| Compound | Symmetry | Case | Theory | Remark | Result |
|---|---|---|---|---|---|
| NbMoAl6 | C2/m | Ta substituting for Nb, 1 in 4 | PBEsol+DMFT | - | largest paramagnetic-state d-shell local moment at long times 0.414 Bohr magnetons; maximum instantaneous local moment of a d shell 1.752 Bohr magnetons |
| HgZn3Te4 | Cm, No. 8 | - | HSE06 | - | cell length a 14.65 Å; lattice parameter b 4.416 Å; c-axis lattice parameter 7.657 Å; volumetric mass density 6.176 g/cc; average nearest-neighbor distance 2.678 Å; interaxial angle β in the conventional cell 99.94 degrees |
| Zn2SnSiN4 | Pmn2_1, No. 31 | - | r2SCAN | - | me* 0.22 m_e |
| Rb2RuCl4Br2(100) | I4/mmm, No. 139 | 10.7 Å film | r2SCAN | - | largest atomic spin magnetic moment 1.468 Bohr magnetons |
| K2Sn3Te5(100) | C2/m, No. 12 | 6.8 Å film | HSE06 | - | electron affinity χ 3.28 eV |
| Cu3ZnAl2(001) | Imma, No. 74 | 6.3 Å film | PBEsol | doubtful | D(E) averaged from about 0.2 eV below to about 0.2 eV above EF 0.264 states/eV per atom |
| HfTiNi2Si2(100) | Pmn2_1, No. 31 | 7.4 Å film | TM | - | theoretical energy gap 0.00 eV |
| ScInSe2 | R-3m, No. 166 | - | SevenNet-0 (machine-learned potential) | - | lowest zone-centre optic mode frequency (negative when imaginary) 36.17 cm-1 |
| EuCoGe3 | I4mm, No. 107 | Ge-site Al (6-fold site), 1 in 15 | PBEsol | - | D(E) averaged from about 0.4 eV below to about 0.4 eV above EF 1.452 states/eV per atom; spin polarisation near the Fermi level 72.43 %; net magnetic moment of the simulation cell (spin only) 33.39 Bohr magnetons; largest atomic spin magnetic moment 6.644 Bohr magnetons |
| MgC2 | - | (110) film, about 14 Å thick, with Ge for the outermost C | WC | - | VBM depth below vacuum 5.31 eV |
| Y6CoBr10 | P-1 | (001) surface, 8.4 Å film | HISS | - | VBM depth below vacuum 4.38 eV |
| Ti4GaC2Se | P-6m2 | Nb substituting for Ti (site 2 of 2), 1 in 16 | HSE06 | - | energy of substitution 0.22 eV |
| InGa3BP5(11-20) | R3m, No. 160 | 7.6 Å film | HSE06 | - | electron affinity χ 3.98 eV |
| IrCuB(010) | Fdd2, No. 43 | 9.9 Å film | LDA | - | D(E) averaged from about 0.2 eV below to about 0.2 eV above EF 0.292 states/eV per atom |
| Ir2Al8Ge | C2/m | (010) surface, 21.4 Å film | rev-vdW-DF2 | - | D(E) averaged from about 0.2 eV below to about 0.2 eV above EF 0.295 states/eV per atom |
| ZrVPt6 | P4/mmm, No. 123 | neutral vacant Zr site, 32-atom cell | PBEsol+DMFT | - | largest paramagnetic-state d-shell local moment at long times 1.119 Bohr magnetons; maximum instantaneous local moment of a d shell 2.127 Bohr magnetons |